{"compound": "Cs₂Rb₂Na₈As₃P", "space_group": "Fmm2, No. 42", "method": "M06-SX", "remark": "doubtful: it includes the strain energy of another functional's geometry", "mixing enthalpy with respect to Pmm2 CsRbNa₄As₂ and Pmm2 CsRbNa₄P₂ [meV/atom]": 0.284}
{"compound": "CsRbNa₄AsP", "space_group": "C2, No. 5", "method": "r2SCAN+D3(BJ)", "remark": "doubtful: it includes the strain energy of another functional's geometry", "mixing enthalpy with respect to Pmm2 CsRbNa₄As₂ and Pmm2 CsRbNa₄P₂ [meV/atom]": 0.054}